First-principles data

Crystal	Symmetry	Case	Method	Remark	Result
MgAgCuIn	F4̄3m	In-site Zn, 1/8 substitution	r2SCAN meta-GGA	-	a-axis lattice constant 6.477 Å; ⟨d⟩ from the doped site to its 8 NNs 2.679 Å; per-atom volume change ΔV/V0 -1.433 %
BaPdAs	P6̄m2	(112̄0) slab, 4.3 Å slab	rev-vdW-DF2	doubtful	density of states N(E) averaged over approximately EF ± 0.2 eV 1.186 states/eV per atom
Mg₃NiAu₂	P4/mmm	-	SevenNet-l3i5 (machine-learned potential)	-	V/N 17 Å³/atom
LiAg₃I₄	I4̄2m	neutral missing Ag atom (site 1 of 2), 32-site supercell, all Δμ = 0 relative to the elemental phases	r2SCAN meta-GGA	-	defect formation energy 1.0 eV